Calculated properties

## monoclinic ZrO2 (space group P21/c), Cl on O's site next to Si on Zr's site, charge 0, spin 1/2, on the O site with 3 Zr at a mean 2.09 Å, about C1 symmetry, nucleus: Zr with 7 O at 2.05 to 2.32 Å, 5.65 Å from the atom with the most spin
PBEsol on HSE06 geometries results
remark: not checked against measurements; this charge is never the stable one
quadrupole coupling eQVzz/h of ⁹¹Zr: -25.3 MHz

## Ga₂O₃ with an amorphous structure, O atom (bonded to 3 Ga; 2.41 Å from the defect) at interstitial H (charge +1; as a hydroxyl; nearest metals Ga at 2.3 Å, Ga at 2.6 Å, Ga at 2.7 Å, Ga at 2.7 Å and Ga at 2.9 Å)
LAK on r2SCAN geometries results
remark: such values missed their lab check; a learned potential made the glass
quadrupole coupling C_Q of ¹⁷O: 4.14 MHz

## CH₂CHCC/RuAl(110) with mixed Al/Ru termination
rev-vdW-DF2 results
shortest bond from adsorbate C to surface Ru: 1.96 Å
shortest bond from adsorbate C to surface Al: 2.10 Å
longest C-C bond length within the adsorbate: 1.46 Å
longest C-H bond length within the adsorbate: 1.14 Å

## a single N adatom on Au(111)
r2SCAN+rVV10 results
distance to the nearest Au atom (at its lowest site): 2.04 Å
height above the clean surface's outermost atom (at its lowest site): 1.03 Å
Bader charge (at its lowest site): -0.69 e
magnitude of its Hirshfeld spin moment (at its lowest site): 0.00 μB
energy in the hcp hollow less that in the fcc hollow: 0.241 eV

## surface reaction HCOOH_ads → CHOH_ads + O_ads on Rh(111) with 9.9 × 10¹⁴ cm⁻² of preadsorbed F, surface cell area 1.01 nm²
r2SCAN+rVV10//rev-vdW-DF2 results
remark: the same calculation in rev-vdW-DF2 missed its lab check on clean surfaces' barriers; the barrier may be too high, as the path starts above the reactants' lowest state; only an estimate, as no saddle converged; the slab's lower magnetic state isn't used; the clean surface's value is doubtful
energy of the transition state less that on the clean surface, both relative to the gas: 0.82 eV

## the reaction Ir(EtCp)(cod)* + O* → Ir(cod)* + cyclo[C(CH2CH3)(O)CHCHCHCH]* on Ir(211), cod: 1,5-cyclooctadiene
RPBE//rev-vdW-DF2 results
remark: this method puts whole depositions too far uphill; an adsorbate's ring lies on the surface, and has nearly left its metal
reaction energy (each species adsorbed separately): -1.72 eV

## non-crystalline In–Ga–Zn oxide with [In]:[Ga]:[Zn] = 10:1:1, In atom (bonded to 6 O; 3.53 Å from the defect) at interstitial H (charge -1; as a hydroxyl; nearest metals Zn at 2.5 Å, In at 2.6 Å, In at 2.8 Å, In at 2.9 Å and In at 3.3 Å)
LAK on r2SCAN geometries results
remark: such values missed their lab check, which had only other elements; a learned potential made the glass; it may ionize in a larger cell; metals trap two of the electrons, and in HSE06 such forms are almost never as stable as charge +1
quadrupole coupling C_Q of ¹¹⁵In: 287 MHz

## single adatom of Mo at a step of type A (square microfacet) on Re(0001)
DFT-PBEsol results
energy at the step's foot relative to the terrace: -1.091 eV

## gaseous MoBr(CO)3, name: bromotricarbonylmolybdenum
G0W0@ωB97X-D3(BJ)//ωB97X-D3(BJ) results
remark: not checked against measurements
binding energy of occupied level 1 (counted from the highest, with levels of like energy grouped): 8.6 eV
binding energy of occupied level 2 (counted from the highest, with levels of like energy grouped): 8.9 eV
binding energy of occupied level 3 (counted from the highest, with levels of like energy grouped): 8.9 eV
binding energy of occupied level 4 (counted from the highest, with levels of like energy grouped): 9.1 eV
binding energy of occupied level 5 (counted from the highest, with levels of like energy grouped): 9.2 eV
binding energy of occupied level 6 (counted from the highest, with levels of like energy grouped): 10.8 eV

## reaction [ReO₃(OH)(H₂O)] + C₂H₂O₄ ⇌ [ReO₃(C₂HO₄)(H₂O)₂] in aqueous solution, ligand, in any protonation state: oxalate
ωB97M-V/C-PCM//B3LYP-D4 with no outer waters results
remark: not checked against measurements, and ωB97M-V/SMD's mean absolute error on binding constants is 9.3 log units
log10 of the equilibrium constant at 25 °C: -3.3

## TaC (space group Fm3̄m, no. 225), unsupported (110) film with a thickness of 1.74 nm, made, thickness of 11 atomic planes
DFT-r2SCAN results
density of states at the Fermi level: 0.335 states/(eV atom)

## (NH₂ + H)/AlN(101̄0) (one Al-NH₂ bond per top Al, one N-H bond per top N), W atom (bonded to 6 F, and to N of the surface) of intact adsorbed WF6, adsorbed at an areal density of 1.08/nm²
HSE06 ΔSCF on r2SCAN+rVV10 geometries results
remark: its lab check passed, but had no case like this; its calibration, in a metal, may not carry over; at best metastable, as a reacted form is lower; a bond of the surface opens; less sure, as electrons probably drifted into a level that the hole pulls down; less sure for a transition metal in a compound
core-level W 4f7/2 binding energy (from the vacuum level of the adsorbate-free surface, calibrated to one measured line): 40.94 eV